Computed values

With DFT-PBEsol, we obtain for the neutral Ti vacancy in Ti₂TaNbC₄ [Pmmm] (relative to the pure elements, supercell of 32 atoms) a formation energy of 6.85 eV.

With DFT (LDA), we obtain for the neutral Al vacancy (site 3 of 3) in Ga₃Al₃P₄As₂ [Pm] (relative to the pure elements, supercell of 24 atoms) (remark: doubtful: it includes the strain energy of another functional's geometry) a formation energy of 4.56 eV.

Calculations on a neutral Ag vacancy (site 1 of 3) in Ag6Zn6Sn [C2/m] (26-atom cell, from the pure elements) with SCAN+rVV10 (remark: doubtful: it includes the strain energy of another functional's geometry) yield a formation energy of 0.77 eV.

Calculations on a neutral Nb antisite on the Ti site (site 2 of 3) in NbTi₅C₆ [P2/m] (relative to the pure elements, supercell of 24 atoms) with DFT-PBEsol yield a formation energy of 0.46 eV.

With MACE-MPA-0 (machine-learned potential), we obtain for neutral N at an interstitial site in Nb₃WAl₂C₂ [P3m1] (relative to the pure elements, supercell of 32 atoms) a formation energy of -1.05 eV.

With DFT-PBEsol, we obtain for a neutral K interstitial in K2MgCoH6 [P-3] (30-atom cell, from the pure elements) a formation energy of 1.87 eV.

With DFT (LDA), we obtain for a neutral S vacancy (next to 3 Hf) in HfPt2S2Se4 [P3m1] (36-atom cell, from the pure elements) (remark: doubtful: it includes the strain energy of another functional's geometry) a formation energy of 4.43 eV.

With hybrid DFT (HSE06), we obtain for the neutral Mg vacancy in MgScNO [P4/mmm] (relative to the pure elements, supercell of 32 atoms) (remark: doubtful: it includes the strain energy of another functional's geometry) a formation energy of 6.97 eV.

Calculations on a neutral S interstitial in CsVS2O8 [P-3] (36-atom cell, from the pure elements) with DFT (r2SCAN) yield a formation energy of 2.60 eV.

Calculations on the neutral As vacancy (site 6 of 7) in In₃GaAl₃As₇ [Imm2] (relative to the pure elements, supercell of 28 atoms) with SCAN+rVV10 (remark: doubtful: it includes the strain energy of another functional's geometry) yield a formation energy of 3.14 eV.

With DFT-PBEsol, we obtain for the neutral As vacancy in In₃AlAs₂Sb₂ [Fmm2] (relative to the pure elements, supercell of 32 atoms) a formation energy of 2.44 eV.

With BEEF-vdW, we obtain for a neutral vanadium antisite on the Mo site (site 1 of 3) in TaVMo₆ [P4/mmm] (relative to the pure elements, supercell of 32 atoms) (remark: doubtful: it includes the strain energy of another functional's geometry) a formation energy of -0.18 eV.